First-principles data

According to r²SCAN+U, Ti5Nb2O14 (Cmm2) has a cell volume per atom of 11.0 Å3/atom.

According to r²SCANh, In₂O₇V₂ (C2/m) has a band gap calculated with the r2SCANh hybrid functional of 1.46 eV and a minimum direct gap minus fundamental gap from r2SCANh of 0.19 eV.

At the r²SCAN+rVV10 level, SiTa₃Te₆ (Pnma) shows an incompressibility of 41 GPa.

At the r²SCAN+D3 level, churchite-type YPO₄·2H₂O shows a calculated smallest direct bandgap minus fundamental bandgap of an isolated layer of 0.00 eV, a single-layer E_vac − E_VBM (E_vac − E_F for a metal) of 6.85 eV, a vacuum-level shift from one side of a freestanding layer to the other of 0.00 eV, a calculated band gap shift of the free-standing single layer relative to the bulk of -0.85 eV and an areal magnetization of an isolated monolayer of 0 μB per nm².